Calculated properties

rhombohedral GaAlPAs [R3m] was studied in GGA-PBEsol, where its computed band gap equals 1.16 eV. trigonal BiVC<sub>2</sub> [P3m1] was studied in LDA, where its computed band gap equals 0.00 eV.